First-principles data

Q: What does MS-B86bl give for a tetragonal BaIn2Ga2(100) slab [I4/mmm] (7.1 Å film)?
A: The electronic density of states near the Fermi level (within about 0.2 eV) is 0.634 states/eV per atom.

Task: estimate the rev-vdW-DF2 result for a (10-10) film of AuPd2InSn2 (about 12 Å thick (on the ordered crystal's own axes), with Bi for the outermost Sn).
Answer: electronic density of states near the Fermi level (within about 0.2 eV) 0.322 states/eV per atom

Task: estimate the DFT-PBEsol result for the (100) surface of SnSi4C2Ge3 [Imm2] (5.2 Å film).
Answer: electronic density of states near the Fermi level (within about 0.2 eV) 0.364 states/eV per atom

Task: estimate the r²SCAN+SOC result for the (110) surface of BaCu4P2 [C2/m] (11.4 Å film).
Answer: electronic density of states near the Fermi level (within about 0.2 eV) 0.317 states/eV per atom